DFT results

Within r2SCAN meta-GGA, Na7NbO6 (P213) is found to have a formation enthalpy of -1.92 eV/atom.

Within r2SCAN meta-GGA, Mg2NbN3 (P42/mnm, #136) is found to have a formation enthalpy of -1.06 eV/atom.

Within r2SCAN+rVV10, Ru2P2S (P-3m1, #164) is found to have a formation enthalpy of -0.37 eV/atom.

ScZr3N5 (P-1) was studied in r2SCAN meta-GGA, where its formation enthalpy equals -1.82 eV/atom.

Ti8Si (C2/c) was studied in r2SCAN meta-GGA, where its formation enthalpy equals -0.21 eV/atom.

Within r2SCAN meta-GGA, CaMnSiO5 (C2/c, #15) is found to have a formation enthalpy of -2.80 eV/atom.

Within r2SCAN meta-GGA, Fe2Ga3Al5 (Fmm2) is found to have a formation enthalpy of -0.06 eV/atom.

Within r2SCANh, Li6LaAs3 (R3m, #160) is found to have a formation enthalpy of -1.04 eV/atom.

Within r2SCAN meta-GGA, Ba2CuSe3 (Immm, #71) is found to have a formation enthalpy of -1.60 eV/atom.

dimolybdenum trioxide (Pbcn, #60) was studied in r2SCAN meta-GGA, where its formation enthalpy equals -1.78 eV/atom.

Within r2SCAN+U+rVV10, Mg2MnSnO6 (R-3, #148) is found to have a formation enthalpy of -2.38 eV/atom.

NbV3Cr4Al4 (P4mm, #99) was studied in r2SCAN meta-GGA, where its formation enthalpy equals -0.15 eV/atom.

SrCo2GeO6 (Cmcm, #63) was studied in r2SCAN+U, where its formation enthalpy equals -1.93 eV/atom.

InZr3N5 (Cm, #8) was studied in r2SCAN meta-GGA, where its formation enthalpy equals -1.35 eV/atom.

Within r2SCAN meta-GGA, Sc3MnC4 (Immm, #71) is found to have a formation enthalpy of -0.55 eV/atom.

Within HSE06 hybrid DFT, MgNi7Co2O8(BO3)2 (P2/m, #10) is found to have a formation enthalpy of -1.73 eV/atom.